First-principles data

## Pd7GaAs2 in I4/mmm
hybrid DFT (HSE06) results
remark: doubtful: it includes the strain energy of another functional's geometry
enthalpy of formation: -0.61 eV per atom